Simulation summary

SiC (P3m1) | GFN1-xTB (tight binding) (remark: doubtful: it relaxed to a cell whose proportions differ from the given one's by over 8%) | average DOS within approximately ±0.4 eV of the Fermi level 0.104 states/eV per atom
Ge3Si3C (Cm), +2% uniaxial strain along [001], other dimensions held | DFT (PBEsol) | average DOS within approximately ±0.4 eV of the Fermi level 0.082 states/eV per atom
Ni₁₃Y₃B₂ (P6/mmm) | DFT (PBEsol) | average DOS within approximately ±0.4 eV of the Fermi level 0.776 states/eV per atom | spin polarization near the Fermi level -11.36 % | maximum spin magnetic moment on a single atom 0.191 Bohr magnetons
Pd₂FeCrP₂ (P6̄2m), on the lattice of CrFeNi2P2 | DFT (PBEsol) | average DOS within approximately ±0.4 eV of the Fermi level 0.713 states/eV per atom | spin polarization near the Fermi level -20.14 % | maximum spin magnetic moment on a single atom 1.665 Bohr magnetons